PBEsol on r²SCAN geometries predicts that the I2 stacking fault on (0001) in hexagonal hafnium (#194) (remark: not checked against measurements) has a planar fault energy of 326 mJ/m². r²SCAN gives the I1 stacking fault on (0001) in hexagonal zinc (#194) (remark: not checked against measurements) a planar fault energy of 58.0 mJ/m² and an unrelaxed fault energy of 53.8 mJ/m². RPBE on r²SCAN geometries predicts that the intrinsic stacking fault (ISF) on (111) in random fcc Ir0.75Rh0.25 (no segregation) (remark: the same calculation in r2SCAN missed its lab check) has a fault energy γ of 317 mJ/m². HSE06 on r²SCAN geometries predicts that an intrinsic-type stacking fault lying on (111) in substitutionally disordered ZB-InP0.5As0.5 (no segregation) (remark: the same calculation in r2SCAN missed its lab check) has a fault energy γ of 20.6 mJ/m². HSE06 on r²SCAN geometries gives the I2 stacking fault on (0001) in GaN (P63mc) (with 10×10²⁰ free holes per cm³) (remark: not checked against measurements) a planar fault energy of 70.5 mJ/m². PBEsol on r²SCAN geometries predicts that an intrinsic-type stacking fault lying on (111) in substitutionally disordered ZB-Ga0.5Al0.5As (no segregation) (remark: the same calculation in r2SCAN missed its lab check) has a fault energy γ of 30.0 mJ/m². LDA on r²SCAN geometries gives the antiphase boundary on (110) in RhAl (Pm-3m) (with a shift of 1/2[1-11], after sliding sideways from the ideal structure) (remark: the same calculation in r2SCAN missed its lab check) a planar fault energy of 698 mJ/m². LDA on r²SCAN geometries predicts that the inversion domain boundary of the type IDB* on (10-10) in hexagonal gallium arsenide (#186) (remark: not checked against measurements) has a planar fault energy of 216 mJ/m². r²SCAN gives the intrinsic stacking fault on (111) in a random fcc Ag0.917Zn0.083 alloy (without segregation) (remark: this method missed its lab check) a fault energy γ of 12.2 mJ/m². PBEsol on r²SCAN geometries predicts that the coherent twin boundary on (111) in cubic aluminum arsenide (#216) (rotation twin, electron density of 2×10²⁰ /cm³ in the conduction band) (remark: not checked against measurements) has a planar fault energy of 11.5 mJ/m². LDA on r²SCAN geometries predicts that the antiphase boundary on (001) in cubic Ni3Ga (#221) (rigid-body shift (1/2)[110]) (remark: the same calculation in r2SCAN missed its lab check) has a planar fault energy of -47.2 mJ/m². PBEsol on r²SCAN geometries gives the intrinsic stacking fault on (111) in cubic platinum (#225) (ε_zz = −3% (z ∥ plane normal), enthalpy at the corresponding fixed σ_zz) (remark: not checked against measurements) a planar fault energy of 407 mJ/m². RPBE on r²SCAN geometries predicts that the coherent twin boundary through the cations on (111) in cubic zirconium nitride (#225) (remark: not checked against measurements) has a planar fault energy of 94.4 mJ/m². HSE06 on r²SCAN geometries predicts that the twin lamella three spacings thick on (111) in CdSe (F-43m) (both faces together) (remark: not checked against measurements) has a planar fault energy of -1.0 mJ/m². r²SCAN predicts that the I2 stacking fault on (0001) in a random wurtzite Ga0.25In0.75N alloy (without segregation) (remark: this method missed its lab check) has a fault energy γ of 77.5 mJ/m². r²SCAN predicts that the antiphase boundary on (110) in cubic ruthenium aluminide (#221) (displacement vector 1/2[1-11], after lateral sliding from the ideal structure, 2% in-plane biaxial tensile strain) (remark: this method missed its lab check) has a planar fault energy of 656 mJ/m². PBEsol on r²SCAN geometries predicts that the superlattice intrinsic stacking fault on (111) in tetragonal CuAu (#123) (1/6[11-2] translation, with the structure then moved off ideal parallel to the fault plane) (remark: the same calculation in r2SCAN missed its lab check) has a planar fault energy of -11.6 mJ/m². r²SCAN predicts that the stacking fault (3,2) on (0001) in hexagonal silicon carbide (#186) (4H polytype, Zhdanov notation read towards the Si face) (remark: not checked against measurements) has a planar fault energy of -1.8 mJ/m². r²SCAN predicts that the I3 (T2) stacking fault on (0001) in hexagonal osmium (#194) (remark: not checked against measurements) has a planar fault energy of 996 mJ/m² and an unrelaxed fault energy of 1099 mJ/m². PBEsol on r²SCAN geometries gives the twin lamella three spacings thick on (111) in cubic lead (#225) (for the pair of bounding faces) (remark: not checked against measurements) a planar fault energy of 40.8 mJ/m². HSE06 on r²SCAN geometries gives the antiphase boundary on (110) in cubic indium antimonide (#216) (offset in-plane from the ideal structure, fixed normal stress giving 3% elongation along the normal, incl. work against it) (remark: not checked against measurements; the cell has little or no gap) a planar fault energy of 218 mJ/m². HSE06 on r²SCAN geometries gives the coherent twin boundary on (111) in cubic zinc sulfide (#216) (rotational twin, under 2% in-plane biaxial compression) (remark: not checked against measurements) a planar fault energy of 0.7 mJ/m². PBEsol on r²SCAN geometries predicts that the I2 stacking fault on (0001) in hexagonal aluminum nitride (#186) (10×10²⁰ e⁻/cm³ in the conduction band) (remark: not checked against measurements) has a planar fault energy of -44.3 mJ/m². RPBE on r²SCAN geometries predicts that the intrinsic stacking fault (ISF) on (111) in random fcc Cu0.75Pd0.25 (no segregation) (remark: the same calculation in r2SCAN missed its lab check) has a fault energy γ of 46.9 mJ/m².